compound & symmetry & case & functional & remark & result \\
\hline
monoclinic HfO2 & P21/c & N on O's site next to a vacancy of O, on the O site with 4 Hf neighbours at a mean 2.20 Å and the O site with 4 Hf neighbours at a mean 2.20 Å, net spin 0 μB at charge -1 and 1 μB at charge -2, in a metastable form at charge -2 & r²SCAN & the pair isn't bound at some charges; one charge would lose its carrier to a band & configuration-coordinate difference ΔQ between the q = -1 and q = -2 equilibrium geometries 2.04 amu^½ Å; ΔR_max between charge states -1 and -2 0.10 Å \\
gaseous Pt(MeCp) & - & name: (methylcyclopentadienyl)platinum & CCSD(T)//ωB97X-D3(BJ) & not checked against measurements & vertical IE 7.10 eV; E(neutral) − E(anion) with both at the neutral equilibrium geometry 1.36 eV; adiabatic electron affinity (rearranged anion) 1.65 eV \\
amorphous In-Ga oxide (In:Ga = 3:1) & - & In atom (neighbours O at 2.07, 2.15, 2.19, 2.29 and 2.32 Å; H at 1.86 Å; nearest metal In at 3.13 Å; 1.86 Å from the defect) at an O vacancy with one H 3.2 Å away (charge -1; as H on metal; the missing O was bonded to 4 In; the metals nearest to the vacant site are In at 1.8 Å, In at 1.8 Å, In at 2.4 Å, In at 3.8 Å and In at 3.8 Å) & HSE06 on r²SCAN geometries & such values missed their lab check, which had only other elements; a learned potential made the glass; metals trap two of the electrons, and in HSE06 such forms are almost never as stable as charge +1 & ¹¹⁵In nuclear quadrupole coupling constant (C_Q) -215 MHz; quadrupole asymmetry parameter η 0.51 \\
beta-gallium oxide & - & Fe replacing Ga neighboring Be replacing Ga (FeGa–BeGa), charge -1, spin 5/2, on the Ga site with 4 O at a mean 1.84 Å and the Ga site with 6 O at a mean 2.00 Å, about C1 symmetry, nucleus: O with 2 Ga at 1.83 Å and 1 Fe at 1.97 Å, 1.97 Å from the atom with the most spin & HSE & - & site-projected net spin of p character (PAW sphere) 0.076 electrons \\
ordered Mg₀.₅Zn₀.₅O & Pmc2₁ & Be replacing Zn (BeZn), atomically ordered alloy & DD-RSH-CAM & - & nearest-neighbor Be-O distance (charge state +2) 1.58 Å; Be displacement from the ideal lattice site, charge state +2 0.29 Å; nearest-neighbor Be-O distance (charge state +1) 1.59 Å; Be displacement from the ideal lattice site, charge state +1 0.57 Å; nearest-neighbor Be-O distance (charge state 0) 1.71 Å; Be displacement from the ideal lattice site, charge state 0 0.04 Å \\
H₂ on δ-Ni₂Si(100) in the b < a < c setting, Ni-terminated, precovered with H (11.5 nm⁻²) & - & simulation cell of 1.05 nm² in the surface plane & rev-vdW-DF2 & - & shortest adsorbate-to-substrate H–Ni bond distance 1.64 Å; H–H bond distance in the adsorbate 0.84 Å \\
ruthenium & P6₃/mmc & interstitial-interstitial H–O complex, supercell: 96 sites, separation: 2.05 Å, shared host neighbors: none, Ru neighbors: 3 for H, 4 for O & RPBE on rescaled r²SCAN geometries & not checked against measurements & pair binding energy (positive when binding is favorable) -0.176 eV \\
aqueous [WO2(H3SiO4)2(OH)]⁻ & - & distorted trigonal bipyramidal, singlet, ligand bound by 2 O, protonated at O ×6; ligand, in any protonation state: silicate & ωB97M-V/SMD//B3LYP-D4 with no outer waters & - & WBI(W–O_ligand) 0.60; Wiberg bond order, W–oxo (minimum) 1.55; maximum W–O(oxo) Wiberg bond index (WBI) 1.62; Wiberg index for the tungsten–hydroxide bond 0.74 \\
ligand-exchange pathway from In(C₂H₅)F₂ + Zn(C₂H₅)₂ to In(C₂H₅)₂F + Zn(C₂H₅)F in the gas phase & - & - & ωB97X-D3(BJ) & - & ΔS‡(298 K, 1 bar) relative to separated reactants on the singlet surface -197.7 J/(mol K); vibrational zero-point component of Δ‡H on the singlet PES referenced to the separated reactants 3.3 kJ/mol \\
molybdenum mononitride & Pnma & K diffusion via vacancies, on the Mo site, paired with a V_Mo, axes b < c < a & r²SCAN & this method missed its lab check; the perfect host can distort, which makes this less sure; a structure wasn't relaxed in its final electronic state & diffusion activation energy at constant vacancy concentration 1.94 eV \\
Ge(100)-(2×1) with SH- and H-capped dimer ends, the SH ends all on one side of the row & - & recoil ejection of H from the surface, H atom 0.89 Å below the topmost atom, with 1 H-Ge bond to the surface, 3.314 eV recoil along the outward surface normal, 1.28 nm² cell, 0 K, single trajectory & r²SCAN molecular dynamics & - & outward z-displacement of H at time 2.26 fs 0.53 Å; outward z-displacement of H at time 5.28 fs 1.05 Å; outward z-displacement of H at time 9.8 fs 1.56 Å; outward z-displacement of H at time 16.14 fs 2.05 Å \\
rhodium & Fm3̄m & Ti_Rh-C_i pair, supercell with 108 lattice sites & r²SCAN & not checked against measurements; only an order of magnitude, with no vibrational entropy & log₁₀ K_pair at 100 °C (dilute-limit equilibrium ratio of pair concentration to the product of isolated-solute concentrations, all per host atom) 2.4; log₁₀ K_pair at 400 °C (dilute-limit equilibrium ratio of pair concentration to the product of isolated-solute concentrations, all per host atom) 2.0 \\
amorphous gallium zinc oxide with an atomic Ga:Zn ratio of 1:1 & - & O atom (neighbours Ga at 1.84 Å (which has 4 O), Zn at 1.89 Å (4 O), Zn at 2.07 Å (4 O)), defect-free, melt-quenched sample 7, broadened by 1 eV, energy scale aligned to the experimental peak of ZnO & LAK with a full core hole on r²SCAN geometries & such values missed their lab check; a learned potential made the glass & photon energy at which the O K-edge absorption cross section first reaches 0.25 Mb 532.00 eV; centre of gravity of the oxygen K-edge X-ray absorption spectrum over 528–548 eV 538.35 eV; energy of the 1st of 4 peaks in the oxygen K-edge X-ray absorption spectrum 533.7 eV; O K-edge XAS peak position (peak 2 of 4) 535.2 eV; O K-edge absorption peak energy (3rd of 4 peaks) 537.9 eV; photon energy of the 4th of 4 absorption maxima at the oxygen K edge 545.2 eV \\
a-InGaZnO (In:Ga:Zn = 2:1:2) & - & O atom (bonded to 1 In, 1 Ga and 2 Zn; 3.73 Å from the defect) (the lower in coupling of 2 such) at an O vacancy (charge +2; the missing O was bonded to 2 In and 1 Zn; nearest metals In at 1.7 Å, In at 2.4 Å, Zn at 2.8 Å, Ga at 3.1 Å and Zn at 3.5 Å) & HSE06 on r²SCAN geometries & such values missed their lab check; a learned potential made the glass & NQCC C_Q for ¹⁷O -1.70 MHz \\
ligand-exchange pathway from TiF₄ + BBr₃ to TiBrF₃ + BBr₂F in the gas phase & - & - & ωB97X-D3(BJ) & - & 298 K reaction entropy at 1 bar 20.6 J/(mol K); ΣZPE(products) − ΣZPE(reactants) 2.1 kJ/mol \\
interfacial Mo in the Rh(111)/N-TaN(0001) coincidence interface (N-terminated TaN, WC structure type) & - & lowest-energy site, one solute atom per 1.00 nm², 16:13 surface unit cell match, twist angle 13.9°, TaN strain 1.5% and 1.5% & r²SCAN & an idealized interface, with no sites tried inside the TaN & shortest Mo-N distance from the solute 2.05 Å; shortest Mo-Rh distance from the solute 2.62 Å; atoms-in-molecules (AIM) charge of the Mo solute atom 1.38 e; on-site moment of the Mo solute by Hirshfeld population analysis 0.00 μ_B; Voronoi atomic volume of segregated Mo 12.3 Å³ \\